We ran transition-state theory on rev-vdW-DF2//r2SCAN+rVV10 on the reaction [CHO2]* + Ru(tmm)(CO)3 → [CHO2]Ru(tmm)(CO)2* + CO (Ru(tmm)(CO)3 = tricarbonyl(trimethylenemethane)ruthenium) at a full inhibitor layer of HCOOH (bound by HCOOH + OH* → CHO2* + H2O; 1.4 per nm²), less one molecule per cell, on methylated amorphous SiO2 (a model of SiOCH), with 2.8 Si-CH3 and 1.4 OH per nm² (1.45 nm² cell, gas at 10 Pa) (remark: not checked against measurements; from a constrained structure, not a true saddle; one patch of a glass that a learned potential made; the slab may have a lower form; with estimated vibrations) and found that its log10 of net reaction events per site per second at 150 °C, disregarding competing reactions is -18.6, its log10 of net reaction events per site per second at 250 °C, disregarding competing reactions is -15.1 and its log10 of net reaction events per site per second at 350 °C, disregarding competing reactions is -12.8.